| compound | symmetry | system | method | result | measured |
|---|---|---|---|---|---|
| rock-salt ScN | Fm-3m | - | revTPSS | E_form -2.01 eV/atom | formation enthalpy = -285 kJ/mol (298 K) |
| Pt3S2Se4 | C2/m | biaxially strained by -2.4% in the (001) plane, cell otherwise fixed | PBE+D3(BJ) | total energy per atom referenced to zero strain 19.03 meV/atom; mean in-plane stress (negative in compression) -7.000 GPa | - |